[GGA-PBEsol] VO₂ (vanadium(IV) oxide) in Pnma, (001) surface plane, 4.2 Å film: net spin moment = 0.33 μB/atom
[GGA-PBE] CoCdAs (cobalt cadmium arsenide) in P4/nmm, (100) surface plane, 10.0 Å film: net spin moment = 0.06 μB/atom